DFT results

orthorhombic GaGdO$_3$ (#62), Ag at an interstitial site ($\mathrm{Ag_{i}}$) by r²SCAN (remark: with the framework broken) => binding energy of one added Ag atom -7.69 eV
MgCd3Te4 (P-43m), interstitial Ag by r2SCAN+rVV10 => binding energy of one added Ag atom -1.97 eV, volume that one added Ag atom takes up 22.7 Å³
Hg3ZnSe4 (I-42m), interstitial Ag by r2SCAN+rVV10 => binding energy of one added Ag atom -1.22 eV, volume that one added Ag atom takes up 18.1 Å³, change of the cell's net moment with one Ag atom added 0.00 μB
monoclinic As$_2$Ba$_2$MgO$_8$ (#14), Ag at an interstitial site ($\mathrm{Ag_{i}}$) by SCAN (remark: in a cell of 52 atoms) => binding energy of one added Ag atom -2.72 eV
monoclinic O$_2$Zr (#14), Ag at an interstitial site ($\mathrm{Ag_{i}}$) by r²SCAN (remark: may include the filling of a band) => binding energy of one added Ag atom -5.78 eV
orthorhombic Gd$_2$O$_6$W (#19), Ag at an interstitial site ($\mathrm{Ag_{i}}$) by r²SCAN => binding energy of one added Ag atom -3.45 eV, volume that one added Ag atom takes up 10.9 Å³, change of the cell's net moment with one Ag atom added 1 μB
Cd3Zn2TeSe4 (Imm2), interstitial Ag by r2SCAN+rVV10 (remark: may include the filling of a band) => binding energy of one added Ag atom -1.94 eV
trigonal ordered Mg$_{0.8}$Cd$_{0.2}$Te (#156), Ag at an interstitial site ($\mathrm{Ag_{i}}$) by r2SCAN+rVV10 (remark: may include the filling of a band) => binding energy of one added Ag atom -1.76 eV